* Zn$_3$InScO$_6$ (zinc indium scandium oxide) [R3m]: MACE-MPA-0 (machine-learned potential) elastic modulus C$_{44}$ 42.01 GPa, Hill-averaged Poisson ratio 0.340, longitudinal wave velocity of the polycrystalline aggregate 6.014 km s⁻¹, polycrystalline transverse sound velocity 2.959 km s⁻¹, Debye temperature derived from elastic moduli 421.6 K